compound  space group  case  theory  remark  result
Pb2ZrTiO6  P4mm  -  GGA-PBE  -  hole eff. mass (directional harmonic avg.) 0.572 m_0
InAl3N4  P3m1  -  GGA-PBEsol  -  hole eff. mass (directional harmonic avg.) 0.704 m_0
scheelite SrWO4  I41/a  -4.5% (001) biaxial strain  WC  -  hole eff. mass (directional harmonic avg.) 2.165 m_0
In4Se3S  P3m1  -  PBEsol+D3  -  hole eff. mass (directional harmonic avg.) 0.139 m_0
CsInHf2O6  P4/mmm  at 6 GPa  GGA-PBE  doubtful: the gap is so narrow that the bands may be inverted  hole eff. mass (directional harmonic avg.) 2.176 m_0
Hf2TiGeO8  P2  +1.5% [001] uniaxial strain  GLLB-SC  doubtful  hole eff. mass (directional harmonic avg.) 3.581 m_0
cubic WO3  -  -3% [001] uniaxial strain  GGA-PBE  doubtful  hole eff. mass (directional harmonic avg.) 1.715 m_0
Mg2PtO4  Imma  -0.75% [001] uniaxial strain  DFT-LDA  -  hole eff. mass (directional harmonic avg.) 1.534 m_0; E_strain 0.223 meV/atom; stress along the uniaxial loading direction (positive for tension) -0.734 GPa